amorphous-phase InGaZnO4, Zn atom (bonded to 4 O; 3.94 Å from the defect) at interstitial H (charge -1; as H on metal; nearest metals In at 1.8 Å, Zn at 2.0 Å, In at 2.2 Å, In at 2.7 Å and Zn at 2.8 Å) by LAK on r²SCAN geometries (remark: such values missed their lab check; a learned potential made the glass; usually not the lowest form at this charge) -> ⁶⁷Zn quadrupole coupling constant (C_Q) -29.4 MHz